DFT results

* hydrolysis of Si(NH2)3–NHSi(CH3)3 (a cluster mimicking SiCN) at the Si–N bond promoted by H3PO4(aq), with 3 extra explicit water molecules and 1 M etchant, via an associative route: ωB97M-V/SMD//B3LYP-D4 (remark: this method missed its lab check) electronic energy of the seventh transition state relative to the separated reactants (Si-N breaks) -145.4 kJ/mol, electronic energy of the product complex relative to the separated reactants -208.0 kJ/mol